Computed values

With r2SCAN, we obtain for trigonal VBaTeO6 (P-31c, No. 163) a C11 of 219 GPa, a C12 of 110 GPa, a C13 of 49.7 GPa, a C33 of 107 GPa, a C44 of 33.1 GPa and a C15 of 18.3 GPa.